First-principles data

formula  space group  method  result
RaGd2F8  C2/m, No. 12  r2SCAN + SOC  spin magnetization 0.99 T
CaBi6O4(PO4)4  P-1  r2SCAN  E(VB) − E(VB−1) 0.01 eV
ScTaRu2  P4/mmm, No. 123  r2SCAN  average atomic basin volume of scandium from Bader analysis 9.3 Å³; average atomic basin volume of tantalum from Bader analysis 14.2 Å³; average atomic basin volume of ruthenium from Bader analysis 20.0 Å³
RbKSiTe2Se  C2/m  r2SCAN+rVV10  average atomic basin volume of rubidium from Bader analysis 30.5 Å³; average atomic basin volume of potassium from Bader analysis 23.2 Å³; average atomic basin volume of silicon from Bader analysis 13.8 Å³; average atomic basin volume of tellurium from Bader analysis 51.1 Å³; average atomic basin volume of selenium from Bader analysis 46.1 Å³
Nb10Mo  C2/m  r2SCAN  CIELAB lightness L* 80; a* value 2; b* value 0.00; chroma (C*ab) 2
Tl2NpO2Cl4  C2/m, No. 12  r2SCAN+rVV10  magnetization M 0.11 μ_B/atom
Fe3Al2Si4  Cmcm, No. 63  r2SCAN  Pugh's ratio B/G 1.53; longitudinal wave velocity 8.40 km s⁻¹; transverse sound velocity 4.96 km s⁻¹; vm 5.50 km s⁻¹; TD 712 K; κ_min 1.9 W/m·K
Fe2RhAu  P4/mmm, No. 123  r2SCAN  unsigned on-site spin magnetic moment (Fe, w/ SOC) 3.27 μB; unsigned on-site spin magnetic moment (Rh, w/ SOC) 0.81 μB; unsigned on-site spin magnetic moment (Au, w/ SOC) 0.16 μB; net spin moment μS from a spin-orbit calculation 7.22 μB per formula unit
CH3O3PPb  R-3, No. 148  r2SCAN+rVV10  average atomic basin volume of lead from Bader analysis 24.5 Å³; average atomic basin volume of hydrogen from Bader analysis 7.3 Å³; average atomic basin volume of carbon from Bader analysis 12.7 Å³; average atomic basin volume of phosphorus from Bader analysis 3.4 Å³; average atomic basin volume of oxygen from Bader analysis 15.8 Å³
Mg4ZnTa3N8  R-3m, No. 166  r2SCAN  hyperbolic bandwidth 0.12 eV; absorptive part ε2 of the interband dielectric function averaged from 800 to 2500 nm 0.97
Co2Pd5Pt5  C2/m, No. 12  r2SCAN  dNN(Co–Pt) 2.69 angstrom; dNN(Pd–Pt) 2.70 angstrom; distance between nearest platinum atoms 2.70 angstrom; dNN(Co–Pd) 2.71 angstrom
ZrNb7  R-3m, No. 166  r2SCAN  average atomic basin volume of zirconium from Bader analysis 16.3 Å³; average atomic basin volume of niobium from Bader analysis 18.9 Å³
Zr3Cu4Ga2  C2/m  r2SCAN  dNN(Cu–Ga) 2.43 angstrom; dNN(Zr–Cu) 2.72 angstrom
PaU2O8  Pmma, No. 51  r2SCAN  V/N 15.5 Å3/atom
C13H22O4  P-1, No. 2  r2SCAN+rVV10 shifted to the HSE06 gap  lowest photon energy with direct absorption coefficient α_dir ≥ 1 μm⁻¹ 7.03 eV; calculated absorption onset relative to the band gap 0.18 eV; lowest photon energy with direct absorption coefficient α_dir ≥ 10 μm⁻¹ 8.62 eV; absorption coefficient at 589 nm from direct transitions 0.00 per μm; limiting efficiency of a 0.5-micrometre-thick solar cell based on the direct absorption spectrum 0.0 %
Na3Yb2(BO3)3  Amm2  HSE06  calculated Eg 4.00 eV